r2SCAN and r2SCAN+rVV10 gives W₃Te₄Se₂ (P3m1) a static dielectric constant of 13.6.

PBEsol+U predicts that CoUS3 (Pnma) has a static dielectric constant of 28.7.